DFT results

monoclinic HfO2 (P21/c), In on Hf's site next to Ta on Hf's site, charge -1, spin 1/2, about C1 symmetry, nucleus: Ta with 7 O at 2.01 to 2.23 Å, part of the defect and with the most spin; hybrid DFT (HSE06) (remark: transition-metal guests' couplings missed their lab check; much of the isotropic part may be the PAW potential's error; the PAW potential made test molecules' isotropic parts too large; the orbital term is left out, and may be large; the isotropic part lacks core polarization; in a test radical the isotropic part was over 25% off the all-electron value); ¹⁸¹Ta hyperfine matrix eigenvalue with the smallest absolute value -298 MHz; ¹⁸¹Ta principal hyperfine constant of second-largest magnitude -505 MHz; ¹⁸¹Ta hyperfine tensor principal value of largest magnitude -567 MHz
bare (10-10) facet of hexagonal wurtzite ZnO, surface O atom (bonded to H and 3 Zn; level with the adsorbate-free surface's top heavy atom) beside reacted hexafluoroacetylacetone (enol) (split into C5HF6O2 (on Zn) and H (on O)), coverage 0.75 per nm²; r2SCAN on r2SCAN+rVV10 geometries (remark: other products may be lower); ground-state Bader charge of O -1.28 e; Bader charge of O with the core hole (hole charge included) -0.84 e
splitting of surface-bound CH3OH into surface-bound CH3O and H on the rhodium (111) surface already carrying 1.9 cyclopentadienyl ligands per square nanometer, 1.57 nm² cell; harmonic transition-state theory on r2SCAN+rVV10//rev-vdW-DF2 (remark: the same calculation in rev-vdW-DF2 missed its lab check on clean surfaces' barriers; any barrier to entering the layer is left out; the slab's lower magnetic state isn't used); log10 of the probability of reaction per impinging gas molecule at 300 °C, provided the layer does not block it -2.4
zinc blende GaN with Be on 16.7% of the cation sites and Ti on 16.7% of the cation sites, stress-free, one quasi-random Ga32Be8Ti8N48 cell; DFT (r2SCAN) (remark: not checked against measurements); E − Ewz 6.5 meV per formula unit
a-In–Ga–Zn–O with cation ratio In:Ga:Zn = 2:3:1, Zn atom (bonded to 5 O at 1.97 to 2.19 Å), defect-free, quenched sample 6; HSE06 on r2SCAN geometries (remark: such values missed their lab check; a learned potential made the glass); QCC C_Q for Zn-67 14.7 MHz
a-In–Ga–Zn–O with cation ratio In:Ga:Zn = 5:1:6, O atom (bonded to 2 In and 1 Ga; 3.75 Å from the defect) at an O vacancy with one H 3.3 Å away (charge -1; as H on metal; the missing O was bonded to 2 In and 2 Zn; the metals nearest to the vacant site are In at 1.6 Å, Zn at 1.8 Å, Zn at 2.0 Å, Zn at 2.3 Å and Zn at 3.6 Å); LAK on r2SCAN geometries (remark: such values missed their lab check; a learned potential made the glass; it may ionize in a larger cell; metals trap two of the electrons, and in HSE06 such forms are almost never as stable as charge +1); ¹⁷O quadrupole coupling C_Q (eQV_zz/h) -5.36 MHz
α-cristobalite SiO2(101) with 4.9 single Si-OH groups per nm², reaction O-V(C5H5)* + H2O → O-V(OH)* + CpH (co-reactant's ligand exchange; following O-H* + VCp2 → O-V(C5H5)* + CpH; the grafted V is bonded to one O and one OH of the surface), 1.63 nm² cell; RPBE//r2SCAN+rVV10 (remark: r2SCAN+rVV10 missed its lab check on barriers; a lower path may exist); forward reaction barrier from the adsorbed state 1.23 eV; ΔE‡ measured from the infinitely separated reactants 0.88 eV; Eb,rev from an intermediate state 0.92 eV; overall kinetic barrier for reaction and desorption (largest cumulative climb between any state and a later one) 1.23 eV
clean (101)-oriented anatase-type TiO2 surface, surface Ti atom (bonded to 5 O, and to C of the adsorbate; 0.4 Å below the adsorbate-free surface's top heavy atom; one of 2 alike) beside the adsorbed product of the step AlMe2* → AlMe* + Me* (earlier: AlMe3 monomer dissociates at its bond to Me), coverage 0.86 per nm²; HSE06 ΔSCF on r2SCAN+rVV10 geometries (remark: its lab check passed, but had no case like this; the product may have lower forms; less sure for a transition metal in a compound); binding energy offset of the titanium 2p3/2 photoemission peak from the substrate's own peak -0.88 eV
Si0.5Ge0.5(100)-(2×1), with one H on each dimer atom, then modified (added HCl: 3.3 per nm²), recoil ejection of SiHCl from the surface, kick along the outward normal to the group SiHCl as a whole, which has 2 Si-Ge bonds to the surface and whose Si lies 3.49 Å below the highest atom, 1.22 nm² cell at 0 K, one trajectory after a recoil of 5.953 eV; r2SCAN molecular dynamics; sum of the sphere-projected local magnetic moments on the SiHCl at 13.74 fs 0.00 μ_B; sum of the sphere-projected local magnetic moments on the SiHCl at 26.93 fs 0.00 μ_B; sum of the sphere-projected local magnetic moments on the SiHCl at 46.73 fs 0.00 μ_B; sum of the sphere-projected local magnetic moments on the SiHCl at 86.33 fs 0.00 μ_B; sum of the sphere-projected local magnetic moments on the SiHCl at 144.73 fs 0.00 μ_B; sum of the sphere-projected local magnetic moments on the SiHCl at 197.07 fs 0.00 μ_B
β-Si3N4(0001) with 6.0 NH2 and 6.0 NH per nm², surface N atom (bonded to H and Si, and to Sb of the adsorbate; accepting an H bond from N, donating an H bond to N; level with the adsorbate-free surface's top heavy atom) beside the adsorbed product of the step N-H* + Sb(NMe2)3 → N-Sb(NMe2)2* + HNMe2, coverage 0.67 per nm²; HSE06 ΔSCF on r2SCAN+rVV10 geometries (remark: its lab check passed, but had no case like this; the product may have lower forms; less sure, as electrons probably drifted into a level that the hole pulls down); N 1s binding energy (referenced to the vacuum level of the adsorbate-free surface, calibrated to one measured line) 401.06 eV; binding energy offset of the nitrogen 1s photoemission peak from the substrate's own peak 0.62 eV
bare W(100) following fluorine adsorption, 1.3 × 10¹⁴ cm⁻² F added, 0.80 nm² cell; RPBE//r2SCAN+rVV10 (remark: r2SCAN+rVV10 missed its lab check on level shifts; r2SCAN+rVV10's magnetism here may be an artefact); E_vac − EF 4.37 eV; work function change relative to the unmodified surface 0.20 eV
amorphous Ta2O5 with 4.7 OH per nm², etch step *Ta + *OH + HF(g) → *Ta-F + H2O(g) (HF turning OH into H2O), at a site with one Ta that starts bonded to O at 1.90, O at 1.90, O at 1.90, O at 2.04, O at 2.09 and O at 2.10 Å, 1.27 nm² cell; HSE06-D3(BJ)//r2SCAN+rVV10 (remark: not checked against measurements; one patch of a glass that a learned potential made; other bonds change too; the surface is metastable, as it has a lower form); adsorption energy E_ads before reaction (negative = exothermic) -0.95 eV
[Ni(H2O2)(O2)(H2O)4]⁺(aq), octahedral, quartet, ligand bound by 1 O and 1 OH, protonated at O and coordinated O; ligand, in any protonation state: peroxide; B3LYP-D4/C-PCM with no outer waters (remark: a ligand is largely a radical, so the oxidation state is only formal); harmonic wavenumber of the highest-frequency mode 3822 1/cm
initially bare Si(111), with adatoms and rest atoms (2×2), after adsorbing 3.9 Cl per nm², reaction 1/2 Cl2(g) → Cl(surface), 1.53 nm² cell; r2SCAN+rVV10 (remark: this method missed its lab check on metals); integral reaction energy at this coverage, averaged from zero coverage -2.79 eV; incremental reaction energy, averaged from 2.6 per nm² up to this coverage -2.58 eV
α-Ga2O3 (R-3c) with Ce on 1.56% of the Ga sites (6.5×10²⁰ cm⁻³), periodic array of neutral dopants, at the undoped r2SCAN lattice, no spin-orbit coupling; LAK on r2SCAN geometries (remark: not checked against measurements; dopant states pin the Fermi level, so the carrier count is an estimate); mean energy of the lowest majority-spin Ce f level in the conduction band (above the valence band edge) 4.16 eV; bottom of the lowest majority-spin Ce f level in the conduction band (above the valence band edge) 4.16 eV; top of the lowest majority-spin Ce f level in the conduction band (above the valence band edge) 4.16 eV; filling of the lowest majority-spin Ce f level in the conduction band 93 %; share on Ce of the lowest majority-spin Ce f level in the conduction band 98 %
fluorine-passivated α-Al2O3(0001) with 15.3 fluorine atoms per nm², ligand transfer F* + CH3COCl → Cl* + CH3COF, which hands Cl to a top Al atom (originally bonded to 3 O and 3 F), 1.37 nm² cell; rev-vdW-DF2//r2SCAN+rVV10 (remark: not checked against measurements; a surface atom is also pulled from its site; the product has a lower form); reaction energy at infinite separation of both reactants and products 2.39 eV; reaction energy of the product desorption step 0.42 eV
SrF2(111) facet, reaction Sr* + 2 F* + 2 Si(CH3)3(OCH3)(g) → Sr vacancy + Sr(OCH3)2(g) + 2 SiF(CH3)3(g) at a top Sr atom (originally bonded to 7 F), 1.29 nm² cell; r2SCAN+rVV10 (remark: this method missed its lab check on which materials etch); overall reaction energy, normalized per atom removed 7.12 eV
a-In–Ga–Zn–O with cation ratio In:Ga:Zn = 1:4:1, O atom (of a hydroxyl; neighbours Ga at 1.93 Å (which has 4 O), Ga at 1.98 Å (5 O); H at 1.003 Å; 1.0 Å from the defect) at interstitial H (charge +1; as a hydroxyl; nearest metals Ga at 2.3 Å, Ga at 2.4 Å, Ga at 2.7 Å, Ga at 3.0 Å and Ga at 3.0 Å); DFT (r2SCAN) (remark: not checked against measurements; a learned potential made the glass; without the cell's charged background, about 0.2 eV higher per unit of positive charge; with the core hole its sign may differ); O 1s binding energy shift without final-state effects, relative to the O average in the defect-free film 0.73 eV; O 1s binding energy shift in the initial-state approximation, relative to the same atom without the defect 1.07 eV
AlAs (F-43m) with Si on 3.12% of the Al sites (6.8×10²⁰ cm⁻³), periodic array of neutral dopants, at the undoped r2SCAN lattice, site symmetry -43m; DFT (r2SCAN) (remark: not checked against measurements); mean nearest-neighbour distance of silicon 2.413 angstrom; off-centre displacement of silicon 0.00 angstrom; average first-nearest-neighbor (1NN) distance at the host site prior to substitution 2.459 angstrom
rutile SnO2 (P42/mnm), P on O's site, net spin 1 μB at charge +4 and 0 μB at charge +3; HISS (remark: it has rearranged away from the named sites; one charge is never the lowest (negative U); the same atoms are lower as another defect; an unsure charge correction; this method missed its lab check); E(4+/3+) - E_VBM 3.22 eV; E_CBM - E(4+/3+) 0.83 eV
cubic Mg1 O1 (Fm-3m), N_O-V_O, charge +2, spin 1/2, about C2 symmetry, nucleus: O with 6 Mg at 2.07 to 2.17 Å, 2.9 Å from the atom with the most spin, mean of 2 alike; r2SCAN on HSE06 geometries; quadrupolar coupling constant χ of oxygen-17 -0.72 MHz; net unpaired spin inside the atomic Voronoi polyhedron 0.022 electrons
dicobalt hexacarbonyl tert-butylacetylene adsorbed on Ge(100)-(2×1), with one OH and one H on each dimer, and every OH on the same side of the row, coverage 0.78 per nm², intact; r2SCAN+rVV10 (remark: not checked against measurements); adsorption energy E_ads (negative = exothermic) -0.83 eV
the aqueous cleavage of the Si-O bond of Si(OSiH3)F2-OSiH3 (a cluster model of SiO2) by F⁻, 2 further explicit waters, etchant at 1 mol/L, associative path; ωB97M-V/SMD//B3LYP-D4 (remark: this method missed its lab check; the change with temperature is unreliable); Δ‡G at 80 °C (greatest increase from the reactants or any preceding local minimum) 67.9 kJ mol⁻¹; lg(k/s⁻¹) per bond from Eyring theory at 80 °C and c(etchant) = 1 mol/L 2.8
amorphous In-Ga oxide (In:Ga = 1:5), O atom (bonded to 1 In and 2 Ga; 3.77 Å from the defect) at interstitial H (charge -1; as H on metal; nearest metals Ga at 1.5 Å, Ga at 3.0 Å, Ga at 3.0 Å, Ga at 3.2 Å and Ga at 3.3 Å); DFT (r2SCAN) (remark: such values missed their lab check; a learned potential made the glass; usually not the lowest form at this charge); ¹⁷O quadrupole coupling C_Q (eQV_zz/h) 5.23 MHz; electric field gradient asymmetry parameter 0.28
the aqueous oxidation of the Ge-Si bond of Ge(SiH3)(OH)2-SiH3 (a cluster model of SiGe) by H2O2, 1 further explicit water, etchant at 1 mol/L, multistep oxidation; ωB97M-V/SMD//B3LYP-D4 (remark: this method missed its lab check; no saddle was found, so a constrained structure stands in for it; in ωB97M-V/SMD it lies below a neighboring minimum, so is no barrier from that side); G_rel(TS2) at 25 °C (Ge–Si bond rupture, isolated reactants = 0) 87.5 kJ mol⁻¹
cubic Al1 Fe1 (Pm-3m), in shear on (110) along [001], other stresses relaxed; DFT (r2SCAN) (remark: a lower, probably false magnetic state was set aside; run without spin, though a magnetic state lies lower at the highest stress; past the first instability in r2SCAN); min. phonon freq. (17.5% shear strain, small-supercell q-points, excl. Γ acoustic modes, imaginary if < 0) -2.44 THz; min. phonon freq. (21% shear strain, small-supercell q-points, excl. Γ acoustic modes, imaginary if < 0) -3.68 THz
a-In–Ga–Zn–O with cation ratio In:Ga:Zn = 3:2:1, In atom (bonded to 6 O; 3.54 Å from the defect) at an O vacancy (charge +2; the missing O was bonded to 2 In and 1 Ga; nearest metals Ga at 2.1 Å, In at 2.4 Å, In at 2.4 Å, In at 3.5 Å and Ga at 3.7 Å); DFT (r2SCAN) (remark: not checked against measurements; a learned potential made the glass; without the cell's charged background, about 0.2 eV higher per unit of positive charge; with the core hole its sign may differ); In 1s binding energy shift without final-state effects, relative to the In average in the defect-free film 0.19 eV; In 1s binding energy shift in the initial-state approximation, relative to the same atom without the defect 0.28 eV
elementary step CH2C* → CH2* + C* on the Si-terminated HfSi(210) slab (lattice axes b < c < a); RPBE//rev-vdW-DF2 (remark: not checked against measurements; the surface itself rearranges); reaction energy with each species adsorbed separately 0.85 eV
w-AlN, Hf_Al-Li_Al, charge -1, atom: N with 2 Al at 1.83 Å, 1 Hf at 1.96 Å and 1 Li at 2.08 Å, 2.0 Å from the defect; DFT (r2SCAN); ground-state Bader charge of N -2.06 e; shift in the QTAIM atomic charge of N from its value in the defect-free crystal 0.34 e
elementary step Al(C2H5)3* → Al(C2H5)2* + C2H5* on θ-CuAl2(001) (Al termination) precovered with 1.1 hexafluoroacetylacetonate (hfac) per nm², 1.83 nm² cell, hfac: hexafluoroacetylacetonate; RPBE//rev-vdW-DF2 (remark: the surface itself rearranges; the reactant is unbound in this method, so this means little); ETS − EIS, with the adsorbed reactant as initial state 0.12 eV
trigonal N1 V2 (P-31m), Zn_V center, rich limits set by the pure elements or spontaneous vacancies, ignoring other compounds; optB86b-vdW on r2SCAN geometries (remark: not checked against measurements); heat of solution of bulk zinc at the V-rich limit 2.68 eV; heat of solution of bulk zinc at the N-rich limit 1.04 eV
Os2Al3 (I4/mmm), free-standing 0.66 nm thick (110) film, 3 atomic layers, 300 K, current along [1-1-1]; PBEsol on rescaled r2SCAN geometries (remark: not checked against measurements); ballistic conductance per unit width G/W 5.90 G₀/nm; area-normalized ballistic conductance 0.694 ×10¹⁵ S/m²; ballistic conductance per area normalized to the bulk value 2.24; conductivity ratio σ/σ_bulk assuming equal, constant relaxation times 2.00